Simulation summary

Task: estimate the the study of adsorption in HSE06+D4 (starting from r2SCAN's structures) result for a (111)-oriented RuIr₃Sn₈ surface [Pm3̄m].
Answer: adsorption energy ΔE_C calculated with HSE06+D4 3.68 eV, E_ads of CH₃ (HSE06+D4) 0.72 eV and HSE06-D4 adsorption energy of C relative to that of CH₃ 2.96 eV